formula	space group	method	ΔE_mix vs. Amm2 K4Cu2AsSb and Amm2 K4Li2AsSb [meV per atom]
K4LiCuAsSb	Cm	HSE06	-6.202